Calculated properties

Cl adsorbed on free-standing single-layer 2H-MoSe₂ was studied in r²SCAN+rVV10 (remark: not checked against measurements), where its ΔHf(q = 0) vs Cl₂ gas equals 0.29 eV.